Computed values

Compound; Space group; Theory; Result
orthorhombic CaPd₂Al₅; No. 71; r2SCAN; states at the Fermi level 0.29 per eV per atom
monoclinic Ba₂PdCl₆; No. 14; r²SCAN+rVV10; "electrons per atom (filled shells, Ba 5p) 6.0; band centre from the valence band top (filled shells, Ba 5p) -11.04 eV; electrons per atom (filled shells, Pd 4d) 8.8; band centre from the valence band top (filled shells, Pd 4d) -1.66 eV; electrons per atom (filled shells, Cl 3p) 5.6; band centre from the valence band top (filled shells, Cl 3p) -2.01 eV"
monoclinic Au₈Zn₂Ga; No. 12; r2SCAN; "interband ε2 (3 eV) 8.0; interband ε2 (5 eV) 4.7"
orthorhombic SrV₂O(PO₄)₂; No. 62; HSE06; calculated least direct gap 2.43 eV
monoclinic ScCuGa; No. 12; r2SCAN; formation energy -0.53 eV/atom
cubic Ca₂AgSn; No. 225; r2SCAN; "interband ε2 (0.5 eV) 1.9; interband ε2 (0.75 eV) 19; interband ε2 (1 eV) 26; interband ε2 (1.25 eV) 15; interband ε2 (1.5 eV) 20; interband ε2 (2 eV) 15"
Ti2IrCu; Cmcm; r2SCAN; formation energy -0.58 eV/atom
monoclinic ZnSnSbAs; No. 9; r²SCAN+rVV10; bulk modulus 57 GPa
rhombohedral AgFeO₃; No. 148; r²SCAN+U; formation energy -0.81 eV/atom
tetragonal Nb₂TeSe₈; No. 97; r²SCAN+rVV10; states at the Fermi level 0.11 per eV per atom
rhombohedral AgBiS₂; No. 166; r²SCAN shifted to the HSE06 gap + spin-orbit coupling; "refractive index at 589 nm (across c) 3.76; refractive index at 589 nm (along c) 3.50"
tetragonal YHfAu₄; No. 123; r2SCAN; volume 19.5 Å³/atom
NaNbCl6; P21/c; r²SCAN+rVV10; "electron mass within layers 6.0 m_e; electron density of states mass 8.9 m_e; effective density of conduction states at 300 K 6.7e+20 per cm³; distance to the next conduction band 0.00 eV; hole mass 5.1 m_e; hole mass within layers 5.5 m_e"
monoclinic Sc₈Ni₂Zn; No. 12; r2SCAN; "shear modulus 26.1 GPa; Young's modulus 69.1 GPa; Poisson ratio 0.32; density 3.93 g/cm³; hydrostatic bulk modulus 65.3 GPa; universal anisotropy index 0.57"
Co2RhPt; I4/mmm; r2SCAN; "states at Fermi level with spin-orbit coupling 0.76 per eV per atom; cohesive energy with spin-orbit coupling 4.98 eV/atom"
triclinic KAg₂SbS₃; No. 2; r2SCAN; "shear modulus 10.9 GPa; Young's modulus 28.9 GPa; Poisson ratio 0.32; density 4.47 g/cm³; hydrostatic bulk modulus 26.3 GPa; universal anisotropy index 0.77"
cubic GdTl₃; No. 221; r2SCAN; nearest neighbours (Gd–Tl) 3.36 Å
tetragonal K₂SrOsO₆; No. 87; r2SCAN; "mean Bader charge (K) 0.87 e; mean Bader charge (Sr) 1.64 e; mean Bader charge (Os) 3.02 e; mean Bader charge (O) -1.07 e"
monoclinic KSbSeS; No. 5; r²SCAN+rVV10 shifted to the HSE06 gap; "refractive index at long wavelengths 2.52; electronic permittivity 6.36; refractive index at 589 nm 2.90; birefringence at long wavelengths 0.591; birefringence at 589 nm 0.859; onset of direct absorption at 1 per μm 2.11 eV"
rhombohedral NiTi₃V₂(PO₄)₆; No. 146; r²SCAN+U; site moments (Ni) 1.73 μB
trigonal Ba₂NF; No. 164; HSE06; "calculated least direct gap 2.56 eV; calculated band gap with spin-orbit coupling 2.47 eV"
tetragonal VCr₂PtN; No. 123; r2SCAN; calculated band gap 0.00 eV
monoclinic PdCu₂Ga₈; No. 12; r2SCAN; states at the Fermi level 0.33 per eV per atom
monoclinic Tl₂HgZnCl₆; No. 12; r²SCAN+rVV10 shifted to the HSE06 gap; "refractive index at 589 nm (along b) 2.07; refractive index at 589 nm (at 24° from c) 2.09; refractive index at 589 nm (at 11° from a) 2.16"